Simulation summary

K2 Nb1 O6 Ta1 (space group Fm$\bar{3}$m, No. 225) was studied in B3LYP, where its theoretical largest eigenvalue gap in the neighborhood of the Fermi level equals 3.432 eV and its theoretical energy gap between occupied and unoccupied states equals 3.432 eV. In the lab, KTa0.5Nb0.5O3 (alloy) shows a band gap of 3.6 eV.